Within r2SCAN+rVV10, a two-dimensional crystal of 3R-WS$_2$ (space group R3m) (1 ML) is found to have a calculated minimum vertical band gap of 1.975 eV. Experimentally, bulk WS2 (3R, R3m) has a smallest direct gap of 2.06 eV (77 K, A exciton transition energy, exciton binding not added).

a (0 1 0)-oriented beta-FeB surface (slab thickness = 8.8 Å) was studied in RPBE, where its electronic DOS in a window of about ±0.2 eV centered on the Fermi energy equals 0.884 states/eV per atom, its spin polarisation in the vicinity of the Fermi level equals -42.34 % and its largest local magnetic moment (spin contribution) equals 1.758 μB.

Pb2SnSeTe2 (space group Cm) was studied in DFT (r2SCAN), where its formation enthalpy equals -0.5 eV per atom.

Within DFT (LDA), BiSbSeSTe (space group P2/m) is found to have an atomic volume of 27 Å³ per atom.

a (1 1 0)-oriented zinc-blende ZnO surface (slab thickness = 9.8 Å) was studied in HSE06@PBE, where its calculated minimum vertical band gap equals 2.696 eV. In the lab, bulk ZnO (zinc blende, F-43m) shows a band gap of 3.27 eV.

Within optB88-vdW, a two-dimensional crystal of WMoS$_2$Se$_2$ (space group Cm) (1 ML) is found to have a VBM depth below vacuum of 5.7 eV.

A two-dimensional crystal of 2H-SnS$_2$ (space group P-3m1) (1 ML) was studied in PBE+D3, where its calculated bandgap equals 1.5 eV. In the lab, SnS2 (P-3m1) shows a band gap of 2.27 eV (monolayer).

PbCdTe2 (space group R-3m) was studied in PET-OMAD-S (machine-learned potential), where its formation enthalpy equals -0.3 eV per atom.

a (1 0 0)-oriented NbSiAs surface (space group P4/nmm) (slab thickness = 7.0 Å) was studied in DFT (r2SCAN) (remark: doubtful: it includes the strain energy of another functional's geometry), where its γ$_{surf}$ equals 2.0 J/m^2.

Neutral antisite Bi on the Fe sublattice in BiFeO$_2$S (space group P4mm) (30-atom host supercell) was studied in DFT (PBE), where its net μ$_{spin}$ per cell equals 5 μB and its largest local magnetic moment (spin contribution) equals 3.378 μB.

Within DFT (r2SCAN), the (001) surface of Ge2Si3 (space group C2/m) (5.3 Å film, hydrogen-capped) is found to have a VBM depth below vacuum of 5.4 eV.

The (010) surface of FeNiB2 (space group Pmc21) (7.9 Å film) was studied in DFT (PBE) (remark: doubtful), where its electronic DOS in a window of about ±0.2 eV centered on the Fermi energy equals 0.842 states/eV per atom.

Al$_2$O$_3$ (space group Pnnm) was studied in PBE+D3(BJ), where its calculated minimum vertical band gap equals 3.348 eV. In the lab, Al2O3 (α (sapphire), R-3c) shows a band gap of 8.8 eV.

a (0 1 0)-oriented monoclinic ZrO$_2$ surface (slab thickness = 7.8 Å) was studied in DFT (PBE) (remark: doubtful: it includes the strain energy of another functional's geometry), where its γ$_{surf}$ equals 2.3 J/m^2. Experimentally, ZrO2 (monoclinic, P21/c) has a mean surface energy of 3.4 J/m² (surface enthalpy, anhydrous surface, averaged over facets, calorimetry on nanoparticles).

Within DFT (LDA), a (0 1 0)-oriented Cs$_2$ZrPAs surface (space group Immm) (slab thickness = 10.7 Å) is found to have a work function φ of 3.1 eV.

Within DFT (PBE), RuFe (space group Pm-3m) is found to have an atomic volume of 13 Å³ per atom.